Calculations on a neutral Al antisite on the Cu site (Al_{Cu}) in Al4CuRh5 (P4/mmm) (40-atom cell, from the pure elements) with r²SCAN+SOC (remark: doubtful: it includes the strain energy of another functional's geometry) yield a formation energy E_f of -2.64 eV.
With r²SCAN+rVV10, we obtain for a neutral vacancy on the Se sublattice (v_{Se}) (next to 2 Mo and 1 V) in Mo2Se8VW (Pmm2) (24-atom cell, from the pure elements) (remark: doubtful: it includes the strain energy of another functional's geometry) a formation energy E_f of 2.90 eV.
With WC, we obtain for a neutral vacancy on the As sublattice (V_{As}) (site 3 of 5) in AlAs5Ga5P (Cm) (36-atom cell, from the pure elements) (remark: doubtful: it includes the strain energy of another functional's geometry) a formation energy E_f of 3.18 eV.
Calculations on a neutral vacancy on the In sublattice (V_{In}) (next to 2 As, 1 P and 1 Sb) in As6In8PSb (Pmm2) (32-atom cell, from the pure elements) with HSE (remark: doubtful: it includes the strain energy of another functional's geometry) yield a formation energy E_f of 3.29 eV.
Calculations on a neutral vacancy on the Ca sublattice (V_{Ca}) in CaCoH6Na (F-43m) (36-atom cell, from the pure elements) with SevenNet-0 (machine-learned potential) yield a formation energy E_f of 3.96 eV.
Calculations on a neutral vacancy on the Si sublattice (V_{Si}) (9-fold site) in MgRh6Si4 (P-6m2) (33-atom cell, from the pure elements) with GGA-PBEsol yield a formation energy E_f of 5.12 eV.
Calculations on a neutral Sn-on-Pd antisite in PdSnS4 (C2/m) (36-atom cell, from the pure elements) with r²SCAN+rVV10 yield a formation energy E_f of -0.74 eV.
Calculations on the neutral Kr interstitial (Kr_{i}) in S3SeSn2 (P3m1) (24-atom cell, from the pure elements) with SevenNet-l3i5+D3(BJ) (machine-learned potential) yield a formation energy E_f of 3.06 eV.
With TM, we obtain for a neutral vacancy on the Au sublattice (V_{Au}) in AgAu2Sn (P4/mmm) (32-atom cell, from the pure elements) (remark: doubtful: it includes the strain energy of another functional's geometry) a formation energy E_f of 0.98 eV.
Calculations on a neutral S vacancy in USiS (P4/nmm) (24-atom cell, from the pure elements) with BEEF-vdW (remark: doubtful: it includes the strain energy of another functional's geometry) yield a formation energy E_f of 4.06 eV.
With PET-OMat-S (machine-learned potential), we obtain for a neutral vacancy on the Ru sublattice (V_{Ru}) (site 2 of 2) in Pt3Ru4 (I4/mmm) (35-atom cell, Ru-rich) a formation energy E_f of 2.08 eV.
Calculations on a neutral Ga vacancy in Sc2Co3Ga (R-3m) (24-atom cell, from the pure elements) with r²SCAN (remark: doubtful: the cells may be in different spin or electronic states, so their differences needn't come from the stated change) yield a formation energy E_f of 0.85 eV.
Calculations on a neutral In antisite on the Ga site (In_{Ga}) (next to 1 Ga and 3 Se) in Ga5In3Se4Te4 (Pm) (32-atom cell, from the pure elements) with DFT-LDA (remark: doubtful: it includes the strain energy of another functional's geometry) yield a formation energy E_f of -0.01 eV.
Calculations on the neutral H interstitial (H_{i}) in Al5P2Sb3 (Imm2) (30-atom cell, from the pure elements) with DFT-LDA (remark: doubtful: it includes the strain energy of another functional's geometry) yield a formation energy E_f of 1.04 eV.
Calculations on a neutral La vacancy in La2Pt3IrSn4 (C222) (30-atom cell, from the pure elements) with r²SCAN+SOC (remark: doubtful: it includes the strain energy of another functional's geometry) yield a formation energy E_f of 4.31 eV.
Calculations on a neutral Cs vacancy in Cs2BaI4 (C2/m) (28-atom cell, from the pure elements) with r²SCAN yield a formation energy E_f of 4.60 eV.